Calculated properties

Task: estimate the PBEsol result for the band of the umbrella of CH3 bonded to C (2 modes per cell) at the reacting site after the step O-H* + Hf(MeCp)2Me(OMe) → O-Hf(MeCp)2(OMe)* + CH4 on (101) surface of α-cristobalite SiO2 with 4.9 Q³ silanols/nm² (1.6 nm² supercell) (remark: not checked against measurements; the product may have lower forms).
Answer: IR intensity per cell with the field normal to the surface 0.8 km/mol

Task: estimate the r²SCAN+rVV10 result for the band of the C-H stretch of CH2 bonded to C and N (the higher in wavenumber of 2 such; 3 modes per cell) at the reacting site after the step Si-H* + Hf(NEtMe)4 → Si-Hf(NEtMe)3* + HNEtMe on Si(111), with one H on each top Si atom (1.2 nm² cell) (remark: not checked against measurements; this method's intensities are noisy on Si and Ge, and weak ones by twofold or more; the product may have lower forms).
Answer: IR intensity per cell with the field normal to the surface 3.6 km/mol